DFT results

near-interfacial V_O defect with one H atom added, a-HfO$_{2}$ on a-InGaZn$_{4}$O$_{7}$ (depth in a-InGaZn$_{4}$O$_{7}$ = 2.7 Å, relative to interface 1) was studied in HISS (remark: one site in one model; shallow levels aren't counted; the passivant doesn't stay bonded at the defect; includes a wider rearrangement of the stack), where its stable charge state at the a-InGaZn$_{4}$O$_{7}$ VBM equals 3 e and its stable charge q with the Fermi energy at the amorphous InGaZn$_{4}$O$_{7}$ conduction-band edge equals 1 e. Within HISS, defect complex V_O + 2 H near the heterointerface of an amorphous Al$_{2}$O$_{3}$ film on amorphous InGaZn$_{4}$O$_{7}$ (depth in a-Al$_{2}$O$_{3}$ = 0.7 Å, relative to interface 1) (remark: one site in one model; shallow levels aren't counted; the passivant doesn't stay bonded at the defect; includes a wider rearrangement of the stack) is found to have a stable charge state at the a-InGaZn$_{4}$O$_{7}$ VBM of 4 e and a stable charge q with the Fermi energy at the amorphous InGaZn$_{4}$O$_{7}$ conduction-band edge of 2 e.